First-principles data

NaZnF3 (sodium zinc fluoride) (Pnma) (+3% biaxial strain in the (001) plane, other dimensions held) was studied in GGA-PBEsol, where its strain energy equals 9.969 meV atom⁻¹ and its half-trace of the in-plane stress tensor (compression negative) equals 4.682 GPa. Within GGA-PBE, MgCd2S3 (magnesium cadmium sulfide) (P6_3mc) (+2% biaxial strain in the (10-10) plane, other dimensions held) is found to have a strain energy of 6.441 meV atom⁻¹ and a half-trace of the in-plane stress tensor (compression negative) of 2.224 GPa.